baddeleyite (zirconium oxide), hafnium atom occupying a zirconium lattice site next to a germanium atom occupying a zirconium lattice site, charge -1, spin 1/2, about C1 symmetry, nucleus: Zr with 7 O at 2.04 to 2.28 Å, 3.65 Å from the atom with the most spin / r²SCAN on HSE06 geometries (remark: this charge is never the stable one; the isotropic part is numerically unsure by about 3 MHz; the isotropic part lacks core polarization; in a test radical the isotropic part was over 25% off the all-electron value) / a_iso(⁹¹Zr): -6.50 MHz